DFT-HSE06 predicts that arsenic vacancy near the interface of (110)-oriented In0.5Ga0.5As with Al2O3 (9.1 Å into the In0.5Ga0.5As from interface 2, the lower (110) face of In0.5Ga0.5As against Al2O3, site bonded to 2 Ga + 2 In) (remark: one site in one model; a metastable level; this method missed its lab check) has a vertical charge transition level above the In0.5Ga0.5As VBM (charge +3 → +2) of 0.55 eV, a reorganization energy in the final charge state, q = +3 → +2 of 0.50 eV, a vertical charge transition level above the In0.5Ga0.5As VBM (charge +2 → +3) of -0.55 eV, a reorganization energy in the final charge state, q = +2 → +3 of 0.60 eV and a configuration coordinate displacement ΔQ for the +3/+2 transition of 9.9 amu^½ Å.